Simulation summary

Within LAK ΔSCF on r2SCAN geometries, an In atom (with a share of the trapped electrons; neighbours O at 2.16, 2.18 and 2.19 Å; nearest metal Ga at 3.07 Å; 2.86 Å from the defect) at interstitial H (charge -1; as a hydroxyl; nearest metals Zn at 2.4 Å, In at 2.7 Å, Zn at 2.8 Å, In at 2.9 Å and In at 2.9 Å) in InGaZnO4 in a low-density amorphous state at 5.24 g/cm³ (remark: not checked against measurements; a learned potential made the glass; it may ionize in a larger cell; metals trap two of the electrons, and in HSE06 such forms are almost never as stable as charge +1; without the cell's charged background, about 0.2 eV higher per unit of positive charge) is found to have an In 3d XPS binding energy shift vs. the mean over In atoms in the defect-free film of -1.24 eV.
Within LAK ΔSCF on r2SCAN geometries, an In atom (neighbours O at 2.02, 2.10, 2.14 and 2.22 Å; H at 1.82 Å; nearest metal In at 3.23 Å; 1.82 Å from the defect) at interstitial H (charge -1; as H on metal; nearest metals In at 1.8 Å, In at 1.9 Å, In at 3.2 Å, In at 3.3 Å and In at 3.4 Å) in amorphous In2O3 (remark: not checked against measurements; a learned potential made the glass; usually not the lowest form at this charge; includes a lasting rearrangement of the glass; without the cell's charged background, about 0.2 eV higher per unit of positive charge) is found to have an In 3d XPS binding energy shift vs. the mean over In atoms in the defect-free film of -0.18 eV.
An In atom (with a share of the trapped electrons; neighbours O at 2.18, 2.19 and 2.21 Å; nearest metal Zn at 2.62 Å; 5.62 Å from the defect) at interstitial H (charge -1; as a hydroxyl; nearest metals Zn at 2.3 Å, Zn at 2.3 Å, Zn at 2.5 Å, In at 2.6 Å and Ga at 2.7 Å) in amorphous In-Ga-Zn-O (In:Ga:Zn = 5:1:6) was studied in LAK ΔSCF on r2SCAN geometries (remark: not checked against measurements; a learned potential made the glass; it may ionize in a larger cell; metals trap two of the electrons, and in HSE06 such forms are almost never as stable as charge +1; includes a lasting rearrangement of the glass; without the cell's charged background, about 0.2 eV higher per unit of positive charge), where its In 3d XPS binding energy shift vs. the mean over In atoms in the defect-free film equals -0.59 eV.
An In atom (neighbours O at 2.05, 2.09, 2.11, 2.14 and 2.20 Å; nearest metal Zn at 2.95 Å) in amorphous In-Ga-Zn-O (In:Ga:Zn = 1:1:2) (quenched structure 5, no defects) was studied in r2SCAN ΔSCF (remark: not checked against measurements; a learned potential made the glass), where its In 3d XPS binding energy shift vs. the mean over In atoms in the defect-free film equals -0.02 eV.
Within r2SCAN ΔSCF, the nearest metal to an H on metal at an O vacancy holding one H (charge +1) in amorphous In-Ga-Zn-O (In:Ga:Zn = 4:2:3) (remark: not checked against measurements; a learned potential made the glass; without the cell's charged background, about 0.2 eV higher per unit of positive charge) is found to have an In 3d XPS binding-energy shift from the element's average in the defect-free film (mean over 7 In-occupied sites) of 0.16 eV, a minimum In 3d core-level binding-energy shift over 7 In sites (relative to the In mean in the defect-free film) of -0.27 eV, a highest indium 3d binding-energy shift among the 7 sites occupied by indium, with that element's mean in the defect-free film taken as zero of 0.68 eV, a mean In 3d binding-energy shift of the 4 sites coordinated by 4 O and 1 H, referenced to the mean for In in the defect-free film of 0.29 eV and a mean In 3d binding-energy shift of the 3 sites coordinated by 5 O and 1 H, referenced to the mean for In in the defect-free film of -0.02 eV.
Within r2SCAN ΔSCF on HSE06 geometries, an In atom (bonded to 3 O at 2.11 to 2.21 Å and 1 Ga at 2.71 Å; 1.6 Å from the defect's centre; 1.0 Å into the amorphous In3GaZn2O8 from the interface) at an O vacancy (charge 0; 0.1 Å into the amorphous In3GaZn2O8 from the interface) in a stack of a-Al2O3/a-In3GaZn2O8 stack (remark: atoms' shifts narrowly missed their lab check; one small model of the interface; not converged with the cell's size) is found to have a defect-induced shift in the In 3d binding energy of the same atom of -0.09 eV.
Within HSE06 ΔSCF on r2SCAN geometries, an In atom (with a share of the trapped electrons; neighbours O at 2.12, 2.24, 2.31 and 2.32 Å; nearest metal In at 3.04 Å; 1.41 Å from the defect) at an O vacancy (charge 0; the missing O was bonded to 3 In; nearest metals In at 1.4 Å, In at 2.1 Å, In at 2.4 Å, In at 3.3 Å and In at 3.3 Å) in non-crystalline In-Zn oxide of metal composition In:Zn = 2:1 (remark: not checked against measurements; a learned potential made the glass) is found to have an In 3d XPS binding energy shift vs. the mean over In atoms in the defect-free film of -0.07 eV.
An In atom (with a share of the trapped electrons; neighbours O at 2.08, 2.14, 2.19 and 2.21 Å; nearest metal In at 2.93 Å; 2.53 Å from the defect) at interstitial H (charge -1; as a hydroxyl; nearest metals Ga at 2.3 Å, In at 2.5 Å, In at 2.7 Å, In at 2.7 Å and In at 2.9 Å) in non-crystalline In-Ga oxide of metal composition In:Ga = 1:1 was studied in LAK ΔSCF on r2SCAN geometries (remark: not checked against measurements; a learned potential made the glass; metals trap two of the electrons, and in HSE06 such forms are almost never as stable as charge +1; without the cell's charged background, about 0.2 eV higher per unit of positive charge), where its In 3d XPS binding energy shift vs. the mean over In atoms in the defect-free film equals -0.49 eV.